Simulation summary

PET-MAD-S 1.6 (machine-learned potential) run on wurtzite ZnS in P63mc, +1.5% biaxial strain in the (10-10) plane, other dimensions held finished: strain energy per atom = 4.780 meV per atom, mean in-plane normal stress in the tension-positive convention = 2.509 GPa
GGA-PBE run on HfNiGe in F-43m, biaxial ε∥ = +2%, (001) plane finished: strain energy per atom = 10.68 meV per atom, mean in-plane normal stress in the tension-positive convention = 5.046 GPa
SevenNet-l3i5 (machine-learned potential) run on EuNi2Ge2 in I4/mmm, uniaxial [110] strain of -1% finished: strain energy per atom = 0.385 meV per atom, uniaxial stress (tension positive) = -0.728 GPa
CHGNet 0.3.0 (machine-learned potential) run on NaRb3H4 in Pmmm, uniaxial [010] strain of -0.5% finished: strain energy per atom = 0.062 meV per atom, uniaxial stress (tension positive) = -0.179 GPa
RPBE run on CoNi2Si6 in Immm, biaxial ε∥ = +0.75%, (001) plane (remark: doubtful: it includes the strain energy of another functional's geometry) finished: strain energy per atom = -4.978 meV per atom
GFN1-xTB (tight binding) run on Ge3Si in P-3m1, ε = +1.6% along [0001], all other strain components zero finished: strain energy per atom = 2.486 meV per atom, uniaxial stress (tension positive) = 2.062 GPa
PET-MAD-S 1.6+D3(BJ) (machine-learned potential) run on In3GaSe3S in P3m1, under biaxial strain of +2% in the (0001) plane, other dimensions fixed finished: strain energy per atom = 6.602 meV per atom, mean in-plane normal stress in the tension-positive convention = 1.845 GPa
TPSS run on HgZnS2 in P3m1, -3% biaxial strain in the (0001) plane finished: strain energy per atom = 15.36 meV per atom, mean in-plane normal stress in the tension-positive convention = -2.852 GPa
SevenNet-0 (machine-learned potential) run on Ti5Pt5Ge3Si2 in R3m, biaxial ε∥ = -1.2%, (0001) plane finished: strain energy per atom = 1.905 meV per atom, mean in-plane normal stress in the tension-positive convention = -1.437 GPa
MACE-MPA-0 (machine-learned potential) run on Cu2GaAlO4 in P-3m1, biaxial ε∥ = +3%, (0001) plane finished: strain energy per atom = 15.91 meV per atom, mean in-plane normal stress in the tension-positive convention = 7.396 GPa
GGA-PBEsol run on CaSrNF in R3m, +0.5% biaxial strain in the (0001) plane finished: strain energy per atom = 0.292 meV per atom, mean in-plane normal stress in the tension-positive convention = 0.752 GPa
MACE-MPA-0 (machine-learned potential) run on NiMn2SnO6 in R3, biaxial ε∥ = +1.5%, (0001) plane finished: strain energy per atom = 4.959 meV per atom, mean in-plane normal stress in the tension-positive convention = 4.724 GPa
SevenNet-l3i5 (machine-learned potential) run on BaMnSb2 in I4/mmm, [110]–[001] shear strain: +1.8% (remark: not the ground state) finished: strain energy per atom = 0.512 meV per atom, shear stress component = 0.295 GPa
PET-OMat-S (machine-learned potential) run on Mn3Co3AsP2 in P-62m, [1-100]–[11-20] shear strain: +4.5% finished: strain energy per atom = 6.159 meV per atom, shear stress component = 3.684 GPa
PET-MAD-S 1.6+D3(BJ) (machine-learned potential) run on TiO2 in P3_121, ε = +1% along [11-20], all other strain components zero finished: strain energy per atom = 0.522 meV per atom, uniaxial stress (tension positive) = 0.897 GPa
GGA-PBE run on B6N5P in Cm, biaxial ε∥ = -1.2%, (001) plane finished: strain energy per atom = 4.876 meV per atom, mean in-plane normal stress in the tension-positive convention = -9.289 GPa
LDA run on AgCrSeTe in R3m, biaxial ε∥ = +1.5%, (0001) plane (remark: doubtful: it includes the strain energy of another functional's geometry) finished: strain energy per atom = 7.547 meV per atom
PET-OMat-S (machine-learned potential) run on PtPd4 in R-3m, uniaxial [0001] strain of +1% finished: strain energy per atom = 0.802 meV per atom, uniaxial stress (tension positive) = 1.715 GPa
PET-OMat-S (machine-learned potential) run on La3FeAl2O9 in P4/mmm, -1% uniaxial strain along [001] finished: strain energy per atom = 0.949 meV per atom, uniaxial stress (tension positive) = -2.656 GPa
PET-OMAD-S (machine-learned potential) run on hexagonal-diamond Ge, [1-100]–[0001] shear strain: +3% finished: strain energy per atom = 2.318 meV per atom, shear stress component = 1.065 GPa
GGA-PBE run on Al2CS in R3m, uniaxial [11-20] strain of +2% finished: strain energy per atom = 3.642 meV per atom, uniaxial stress (tension positive) = 3.616 GPa
SevenNet-0 (machine-learned potential) run on Ga5AlN6 in P3m1, biaxial ε∥ = -3.6%, (10-10) plane finished: strain energy per atom = 32.45 meV per atom, mean in-plane normal stress in the tension-positive convention = -12.85 GPa
LDA run on AlB2N3 in P6_3mc, biaxial ε∥ = -0.5%, (0001) plane finished: strain energy per atom = 0.898 meV per atom, mean in-plane normal stress in the tension-positive convention = -3.679 GPa
MACE-MPA-0 (machine-learned potential) run on CdZnW2O8 in P2, [001]–[010] shear strain: +3% finished: strain energy per atom = 1.996 meV per atom, shear stress component = 1.708 GPa